Computed values

With revPBE, we obtain for HfS6Se2Sn3 in C2/m, no. 12 (remark: doubtful: it includes the strain energy of another functional's geometry) a Sn2SeS3–Hf2SeS3 mixing energy (P-3m1 endmembers as reference) of 49.41 meV atom⁻¹.